According to PET-OMat-S (machine-learned potential), Bi substituting for Te (site 4 of 8) in Mg3Cd5Te8 (space group Pm) (1 in 16) has a substitutional energy of 2.0 eV.
According to r2SCAN, Co substituting for Pt in Ba6PtAs2 (space group P-1) (1 in 4) has a substitutional energy of 3.8 eV.
According to LDA, Mg_Ti in tetragonal strontium titanium oxide (space group I4/mcm, #140) (1 in 8) (remark: doubtful: it includes the strain energy of another functional's geometry) has a substitutional energy of 6.1 eV.
At the HSE06 level, Hf_Ca (next to 3 Ir and 10 Sn) in Ca2 Ir1 Ru1 Sn4 (space group Amm2, #38) (1 in 8) shows a substitutional energy of 0.8 eV.
According to PBEsol, In substituting for Sn in SnSiTe3 (space group P-1) (1 in 6) has a substitutional energy of 0.1 eV.
At the r2SCAN level, Cd substituting for Cu in CuF3 (space group Im-3) (1 in 8) shows a substitutional energy of -1.0 eV.
According to MS-PBEl, Cl substituting for O (site 8 of 9) in Al2O3 (space group Pm) (1 in 18) (remark: doubtful: it includes the strain energy of another functional's geometry) has a substitutional energy of 5.3 eV.
At the r2SCAN level, In_Ge in dicobalt germanide (space group P4/nmm, #129) (1 in 8) (remark: doubtful) shows a substitutional energy of 1.0 eV.
At the LDA level, Re_In in A15 Nb3In (1 in 8) (remark: doubtful: it includes the strain energy of another functional's geometry) shows a substitutional energy of -0.8 eV.
According to rev-vdW-DF2, Pb_Ag (4-fold site) in Ag3 Ba2 Pd1 Sb4 (space group P-4m2, #115) (1 in 12) (remark: doubtful: it includes the strain energy of another functional's geometry) has a substitutional energy of 0.9 eV.
According to PBEsol, Si_Al in Ag7 Al1 (space group Fm-3m, #225) (1 in 4) (remark: doubtful) has a substitutional energy of 0.9 eV.
At the HSE06 level, Ir_Co (site 1 of 3) in Al6 Co5 Ru1 (space group C2/m, #12) (1 in 15) shows a substitutional energy of -1.4 eV.
According to PBEsol+SOC, Y_Sn in gray tin (elemental tin) (1 in 32) (remark: doubtful: it includes the strain energy of another functional's geometry) has a substitutional energy of 1.0 eV.
According to r2SCAN+rVV10, Co_Pt (next to 11 Cu and 1 Pt) in Cu8 Pt3 (space group C2/m, #12) (1 in 9) (remark: doubtful: it includes the strain energy of another functional's geometry) has a substitutional energy of 0.9 eV.
At the r2SCAN level, Cd substituting for In in InAu2Sb (space group Pm) (1 in 8) shows a substitutional energy of 0.2 eV.
According to r2SCAN-L, Lu_Hf in Hf1 Mg2 O6 Sn1 (space group R3, #146) (1 in 4) (remark: doubtful: it includes the strain energy of another functional's geometry) has a substitutional energy of 3.2 eV.